Simulation summary

PBEsol run on (110) MgO/ZnO superlattice in the rock-salt structure, alternating layers 2 and 1 cation planes thick, mechanically free (remark: not checked against measurements) finished: energy relative to 0.667 rock-salt MgO + 0.333 wurtzite ZnO = 61.0 meV per formula unit